| Compound | Symmetry | System | Method | Result |
|---|---|---|---|---|
| PtPd9Bi2 | P4/mmm | Ni substituting for Pd (site 2 of 4), 1 in 18 | r2SCAN meta-GGA | density of states within about 0.4 eV of the Fermi level 0.965 states/eV per atom |
| In2Te | - | (100) film, about 9 Å thick, with Tl for the outermost In | DFT-LDA | work function 3.9 eV |
| GaAlNAs | No. 8 | - | DFT (PBEsol) | density of states within about 0.4 eV of the Fermi level 0.072 states/eV per atom |
| zirconium lead arsenide Zr5Pb3As | No. 193 | substitutional Zn impurity at the As site, substitution level 1/4 | DFT (PBEsol) | substitution energy 1.4 eV |